OH-terminated amorphous SiO2 (4.1 OH nm⁻²), reaction O-H* + HfCpCl3 → O-HfCl3* + CpH (HfCpCl3 = trichloro(cyclopentadienyl)hafnium) at a full inhibitor layer of bis(dimethylamino)dimethylsilane (bound by SiMe2(NMe2)2 + H* → SiC4H12N* + C2H7N; 2.1 per nm²), in-plane cell area 1.45 nm², pressure of the gas 10 Pa; transition-state theory on ωB97M-V//r2SCAN+rVV10 (remark: not checked against measurements; an unconfirmed saddle; one patch of a glass that a learned potential made; the slab has a lower form; with estimated vibrations); log10 of the rate constant from the adsorbed state in s⁻¹ at 250 °C -7.9
bare ruthenium(0001), reaction [C6H17N2Si]* + HfCpCl3 → Cl* + [C6H17N2Si]Hf(C5H5)Cl2* (HfCpCl3 = trichloro(cyclopentadienyl)hafnium) at a full inhibitor layer of bis(dimethylamino)dimethylsilane (bound by SiMe2(NMe2)2 → SiC6H17N2* + ½ H2; 1.9 per nm²), in-plane cell area 1.57 nm², pressure of the gas 10 Pa; transition-state theory on rev-vdW-DF2//r2SCAN+rVV10 (remark: not checked against measurements; from a constrained structure, not a true saddle; with estimated vibrations); log10 of the rate constant from the adsorbed state in s⁻¹ at 250 °C 0.4
amorphous Si3N4 film surface with NH2 and NH site densities of 4.3 and 4.3 nm⁻², respectively, reaction [C2H3O2]* + HfCp(NMe2)3 → NMe2* + [C2H3O2]Hf(C5H5)(NMe2)2 (HfCp(NMe2)3 = (cyclopentadienyl)tris(dimethylamido)hafnium) at a full inhibitor layer of acetic acid (bound by AcOH + NH2* → C2H3O2* + NH3; 4.3 per nm²), less one molecule per cell,, in-plane cell area 1.16 nm², pressure of the gas 10 Pa; transition-state theory on optB88-vdW//r2SCAN+rVV10 (remark: not checked against measurements; from a constrained structure, not a true saddle; its edge-sharing tetrahedra may be unusually reactive; one patch of a glass that a learned potential made; the slab has a lower form; with estimated vibrations); log10 of the rate constant from the adsorbed state in s⁻¹ at 250 °C -6.0
OH-terminated amorphous Al2O3 (7.2 OH nm⁻²), reaction O-H* + MoF6 → O-MoF5* + HF at a full inhibitor layer of butylphosphonic acid (bound by BuPO3H2 + OH* → PC4H10O3* + H2O; 5.4 per nm²), less one molecule per cell,, in-plane cell area 1.11 nm², pressure of the gas 10 Pa; transition-state theory on HSE06-D3(BJ)//r2SCAN+rVV10 (remark: not checked against measurements; one patch of a glass that a learned potential made; the reference layer relaxed to a lower form; the slab has a lower form; with estimated vibrations); log10 of the rate constant from the adsorbed state in s⁻¹ at 400 °C 0.6
wurtzite-structure (B4) CoO(0001) with 5.7 bridging OH per nm², standing in for the native oxide of cobalt, reaction Ru(tmm)(CO)3 → Ru(tmm)(CO)2* + CO (Ru(tmm)(CO)3 = tricarbonyl(trimethylenemethane)ruthenium) at a full inhibitor layer of acetylacetone (enol) (bound by Hacac + OH* → C5H7O2* + H2O; 2.8 per nm²), less one molecule per cell,, in-plane cell area 1.40 nm², pressure of the gas 10 Pa; transition-state theory on rev-vdW-DF2//r2SCAN+rVV10 (remark: not checked against measurements; from a constrained structure, not a true saddle; this method nearly closes the oxide's gap; with estimated vibrations); log10 of the rate constant from the adsorbed state in s⁻¹ at 250 °C -3.2
amorphous HfO2 with 6.7 OH per nm², reaction O-H* + Hf(MeCp)2Me2 → O-Hf(MeCp)Me2* + MeCpH (Hf(MeCp)2Me2 = dimethylbis(methylcyclopentadienyl)hafnium) at a full inhibitor layer of aniline (bound by aniline + OH* → C6H6N* + H2O; 4.2 per nm²), less one molecule per cell,, 1.19 nm² cell, gas at 10 Pa; transition-state theory on optB88-vdW//r2SCAN+rVV10 (remark: not checked against measurements; a surface atom is drawn up, over an unknown barrier; an unconfirmed saddle; one patch of a glass that a learned potential made; with estimated vibrations); log10 of the rate constant from the adsorbed state in s⁻¹ at 250 °C -13.8
bare W(110), reaction Hf(NMe2)4 → Hf(NMe2)3* + NMe2* (Hf(NMe2)4 = tetrakis(dimethylamido)hafnium) at a full inhibitor layer of hexamethyldisilazane (bound by SiMe3(NHSiMe3) → Si2C6H18N* + ½ H2; 2.0 per nm²), 1.48 nm² cell, gas at 10 Pa; transition-state theory on rev-vdW-DF2//r2SCAN+rVV10 (remark: not checked against measurements; from a constrained structure, not a true saddle; the inhibitors move aside, over an unknown barrier; with estimated vibrations); log10 of the rate constant from the adsorbed state in s⁻¹ at 250 °C -26.1
2×1-reconstructed Si(100) with both atoms of each dimer terminated by one H apiece, reaction Mo(MeCp)(CO)2(NO) → Mo(CO)2(NO)* + MeCp* (opening one of the surface's Si-Si bonds; Mo(MeCp)(CO)2(NO) = dicarbonyl(methylcyclopentadienyl)(nitrosyl)molybdenum), in-plane cell area 1.18 nm², pressure of the gas 10 Pa; transition-state theory on optB88-vdW//r2SCAN+rVV10 (remark: r2SCAN+rVV10 missed its lab check on sticking probabilities; a lower path may exist; with estimated vibrations); log10 of the rate constant from the adsorbed state in s⁻¹ at 250 °C -14.0
bare TiN(100), reaction [C5H7O2]* + Ru(EtCp)2 → EtCp* + [C5H7O2]Ru(EtCp)* (Ru(EtCp)2 = bis(ethylcyclopentadienyl)ruthenium) at a full inhibitor layer of acetylacetone (enol) (bound by Hacac → C5H7O2* + ½ H2; 3.4 per nm²), less one molecule per cell,, 1.78 nm² cell, gas at 10 Pa; transition-state theory on optB88-vdW//r2SCAN+rVV10 (remark: not checked against measurements; a structure isn't fully relaxed; from a constrained structure, not a true saddle; its electronic state is in doubt; with estimated vibrations); log10 of the rate constant from the adsorbed state in s⁻¹ at 250 °C -30.7